Ge2Bi2SeSTe3 (Cm) by SevenNet-0 (machine-learned potential) (remark: doubtful: the cell and its end members may not have kept one structure) => enthalpy of mixing ΔH_mix from the Cm end members Ge2Bi2Se2Te3 and Ge2Bi2S2Te3 1.431 meV per atom